DFT results

We ran ωB97M-V//ωB97X-D3(BJ) on the gas-phase dissociative ionization e⁻ + LaCl2(OMe) → LaCl2⁺ + OCH3 + 2 e⁻ (remark: not checked against measurements) and found that its 0 K thermochemical threshold energy is 10.89 eV.